Simulation summary

When Ca2C3 (space group Pnnm) is calculated with DFT-LDA (remark: doubtful), the m_e* is 0.73 m_0.
We ran r2SCAN+SOC on LiLu2NbO6 (space group P21/c) (+0.8% biaxial strain in the (010) plane) and found that its m_e* is 1.40 m_0.